Computed values

DFT (r2SCAN) predicts that RaAl₂O₇B₂ (space group #155) has an average Bader volume of Ra of 27.5 Å^3, an average Bader volume of Al of 3.5 Å^3, an average Bader volume of B of 1.6 Å^3 and an average Bader volume of O of 18.4 Å^3.
DFT (r2SCAN) predicts that Sn₄InAg₃Ca₂ (space group #115) has an average Bader volume of Ca of 16.3 Å^3, an average Bader volume of Ag of 25.0 Å^3, an average Bader volume of In of 24.4 Å^3 and an average Bader volume of Sn of 29.7 Å^3.
r2SCAN+rVV10 gives cubic K2SnCl6 (space group Fm-3m) an average Bader volume of K of 22.2 Å^3, an average Bader volume of Sn of 12.1 Å^3 and an average Bader volume of Cl of 30.8 Å^3.
DFT (r2SCAN) predicts that IrTiZr (space group #62) has an average Bader volume of Zr of 14.8 Å^3, an average Bader volume of Ti of 10.5 Å^3 and an average Bader volume of Ir of 29.8 Å^3.